Computed values

crystal & symmetry & case & functional & theoretical energy gap [eV] & lab value \\
\hline
SnSi2 & P3m1 & under biaxial strain of +3.6% in the (0001) plane, other dimensions fixed & PBEsol+SOC & 0.00 & - \\
GeS2 & I-42d & under biaxial strain of +2.4% in the (110) plane, other dimensions fixed & HSE06 & 3.80 & unstrained GeS2 (amorphous): optical gap 3.07 eV (298 K, Tauc gap) \\
ZrInSn2 & P4/mmm & - & optB88-vdW & 0.00 & - \\
CaZn2P2 & P-3m1 & +3% [11-20] uniaxial strain & HSE06 & 1.17 & - \\